First-principles data

With DFT (LDA), we obtain for rhombohedral Zr3TiTe8 [R-3m] (remark: doubtful: it includes the strain energy of another functional's geometry) an E_f of -0.79 eV/atom. With SCAN+rVV10, we obtain for tetragonal ScNbGe [P4/nmm] (remark: doubtful: it includes the strain energy of another functional's geometry) an E_f of -0.73 eV/atom.